elementary step Nb(CH3)3Cl2(ads) + H(ads) → Nb(CH3)2Cl2(ads) + CH4(ads) on the Si-terminated (10-12) surface of NbSi2; rev-vdW-DF2; r(Nb···C) of the scissile bond in the transition structure: 2.48 Å; carbon-hydrogen distance in the activated complex (bond being formed): 1.69 Å; magnitude of the imaginary vibrational wavenumber at the saddle point, slab kept rigid: 735 cm⁻¹; total net Bader charge of the adsorbed species in the TS geometry: -1.06 e; ΔZPE‡ (forward): -0.02 eV